Calculated properties

| formula | symmetry | system | functional | remark | valence-band discontinuity ΔE<sub>v</sub> seen by holes from InP (HSE06 hybrid functional) [eV] | HSE06 barrier min(Φ<sub>e</sub>, Φ<sub>h</sub>) for injection from InP at the most stable surface [eV] |
|---|---|---|---|---|---|---|
| GeO<sub>5</sub>Y<sub>2</sub> | C2/c | (100) surface | band alignment (HSE06, as a correction to r2SCAN) | about 0.7 eV more on a face of like energy | 1.53 | 1.53 |